Simulation summary

At the harmonic transition-state theory on rev-vdW-DF2 level, cyclo[C(CCH₂)CHCH(O)CHCH]* + O* → cyclo[C(CCH)CHCH(O)CHCH]* + OH* on Ru(10-11) (remark: this method missed its lab check on barriers) shows a log10 of the forward rate constant in s⁻¹ (200 °C, per site at unit coverages) of -0.7, a log10 of the forward rate constant in s⁻¹ (300 °C, per site at unit coverages) of 1.7, a log10 of the forward rate constant in s⁻¹ (400 °C, per site at unit coverages) of 3.3 and a log10 of the backward rate constant in s⁻¹ (300 °C, per site at unit coverages) of 3.1.

According to harmonic transition-state theory on rev-vdW-DF2, the reaction MoCp2* + O* → Mo(Cp)* + cyclo[CH(O)CHCHCHCH]* on Mo(321) (remark: this method missed its lab check on barriers; the barrier may be far too high, as the path may not begin at the reactant's lowest pose; only an estimate, as no saddle converged) has a log10 of the forward rate constant in s⁻¹ (200 °C, per site at unit coverages) of -16.3, a log10 of the forward rate constant in s⁻¹ (300 °C, per site at unit coverages) of -11.0, a log10 of the forward rate constant in s⁻¹ (400 °C, per site at unit coverages) of -7.3 and a log10 of the backward rate constant in s⁻¹ (300 °C, per site at unit coverages) of 1.8.

At the harmonic transition-state theory on r²SCAN+rVV10//rev-vdW-DF2 level, the PH(a) → H(a) + P(a) dissociation step on the Rh(111) facet (remark: the same calculation in rev-vdW-DF2 missed its lab check on barriers; the saddle is mainly another motion than the bond's breaking; the slab's lower magnetic state isn't used) shows a log10 of the forward rate constant in s⁻¹ (200 °C) of 9.5, a log10 of the forward rate constant in s⁻¹ (300 °C) of 10.2, a log10 of the forward rate constant in s⁻¹ (400 °C) of 10.6 and a log10 of the backward rate constant in s⁻¹ (300 °C, per site at unit coverages) of 4.7.

According to harmonic transition-state theory on optB88-vdW//rev-vdW-DF2, the reaction Ir(MeCp)* + O* → Ir* + cyclo[C(CH3)(O)CHCHCHCH]* on Ir(211) (remark: the same calculation in rev-vdW-DF2 missed its lab check on barriers; the saddle is only one stage's, and another may be higher; the barrier may be too low, as DFT didn't follow the whole path; DFT didn't follow the whole path) has a log10 of the forward rate constant in s⁻¹ (200 °C, per site at unit coverages) of -21.3, a log10 of the forward rate constant in s⁻¹ (300 °C, per site at unit coverages) of -15.5, a log10 of the forward rate constant in s⁻¹ (400 °C, per site at unit coverages) of -11.4 and a log10 of the backward rate constant in s⁻¹ (300 °C, per site at unit coverages) of -5.9.